clean (100) surface of TiN, reaction [C6H6N]* + GaCl3 → Cl* + [C6H6N]GaCl2 at a full inhibitor layer of aniline (bound by aniline → C6H6N* + ½ H2; 4.5 per nm²), supercell area 1.78 nm², p_gas = 10 Pa
functional: transition-state theory on rev-vdW-DF2//r2SCAN+rVV10
remark: not checked against measurements; an unconfirmed saddle; with estimated vibrations
log10 of the reverse rate constant in s⁻¹ (250 °C): 8.3
log10 of the reaction probability per collision (250 °C): -13.4

aminated monoclinic HfO2(001), with 3.8 bridging NH2 and 3.8 bridging OH per nm², reaction N-H* + RuO4 → N-RuO3(OH)* (with one of the surface's N pulled off it and onto the Ru in the product's settled form), 1.06 nm² cell, gas at 10 Pa
functional: transition-state theory on optB88-vdW//r2SCAN+rVV10
remark: r2SCAN+rVV10 missed its lab check on sticking probabilities; the slab has a lower form
log10 of the reverse rate constant in s⁻¹ (250 °C): -1.2